Calculated properties

a-SiO2 (4.1 OH/nm²), etch step (*O)2SiF2 + HCOOH(g) → (*O)SiF2(OCHO) + *OH (HCOOH breaking the Si-O back bond; once the site has reacted with 1 HF), site: Si, initial bonds: F 1.57 Å, F 1.58 Å, O 1.60 Å, O 1.61 Å, bond broken: 1.61 Å, cell area: 1.45 nm²
functional: r2SCAN+rVV10
remark: one patch of a glass that a learned potential made; one site of one small amorphous model; the surface is metastable, as it has a lower form
dipole change Δμ per cell along the outward surface normal (adsorbed-product state minus starting surface): 0.11 e Å

chlorine-covered Si(001) with a (2×1) reconstruction, reaction AsH3(g) + Cl* → AsH2* + HCl(g) (exchange with a surface group; the two bonds swap partners) at a surface Ge atom next to Si, 2.36 nm² supercell
functional: r2SCAN+rVV10
Δμz per cell (z outward, surface after the step minus surface before, any gaseous product removed): 0.19 e Å

NH2/NH-terminated β-Si3N4(0001) (6.0 NH2/nm², 6.0 NH/nm²), etch step (*N)2(*NH)Si(SH) + H2O(g) → (*N)2Si(OH)(SH)···*NH2 (H2O adding across the Si-N back bond (to *NH)), 1.50 nm² surface cell
functional: r2SCAN+rVV10
dipole change Δμ per cell along the outward surface normal (adsorbed-product state minus starting surface): -0.11 e Å

(001)-oriented Si with an otherwise H-saturated 2×1 surface reconstruction, reaction CH2CH(CH3)2* → H* + CH2C(CH3)2(g) (β-hydride elimination; the group's β H atom goes to the Si atom that bore the alkyl) at the two atoms of one dimer (Si-CH2CH(CH3)2 and Si-H), 2.36 nm² supercell
functional: r2SCAN+rVV10
change in outward dipole moment per cell from the initial surface to the transition state: 0.48 e Å
q_Hirshfeld(reacting Si) at the TS: 0.11 e
q_Hirshfeld(reacting H) at the TS: -0.11 e
Δμz per cell (z outward, surface after the step minus surface before, any gaseous product removed): -0.16 e Å